aqueous conversion of [Ni(C2H4NO2)(H2O)4]⁺ (octahedral, triplet, ligand bound by 1 O on N and 1 carbonyl O, protonated at amide N) to [Ni(C2H4NO2)(H2O)5]⁺ (octahedral, triplet, ligand bound by 1 carbonyl O, protonated at amide N), balanced by liquid water; ligand, in any protonation state: acetohydroxamate
functional: ωB97M-V/SMD//B3LYP-D4 with no outer waters
remark: not checked against measurements; a structure keeps a stray imaginary mode
standard Gibbs energy change at 25 °C: 31.7 kJ/mol

ordered InAs0.25P0.75 (space group P-43m), interstitial Ta atom, chemically ordered alloy
functional: DD-RSH-CAM
distance from the Ta atom to its nearest neighbour, P (charge +4): 2.42 Å
distance from the Ta atom to its nearest neighbour, P (charge +2): 2.40 Å
distance from the Ta atom to its nearest neighbour, P (charge +1): 2.40 Å

reaction Rh(acac)3* → Rh(CH3C(O)CHC(CH2)O)(acac)2* + H* on Rh(111) precovered with 23.5 B per nm², 1.57 nm² cell, acac: acetylacetonate
functional: RPBE//rev-vdW-DF2
remark: the surface itself rearranges; the layer rearranges into a higher form than its reference, and a lower one may exist; the layer has a lower arrangement that the search missed; the search may have missed a lower arrangement of the layer
reverse activation barrier from the separately adsorbed products: 2.85 eV

near-interface Si dangling bond with one Ge and two Si back-bonds under HfO2/SiO2 on Si-strained Si0.75Ge0.25(001), 0.4 Å into the Si0.75Ge0.25 from interface 1, the upper (001) face of Si0.75Ge0.25 against SiO2, total charge 0, reaction: Si• + H2O → Si-OH + H
functional: HSE06 + transition-state theory with a kT/h prefactor
remark: one path at one site in one model; the released atom ends up bonded, not free; the start differs between HSE06 and r2SCAN; not checked against measurements
log10 of the zero-point-corrected forward rate per second (at 125 °C): 2.4
log10 of the zero-point-corrected forward rate per second (at 400 °C): 6.9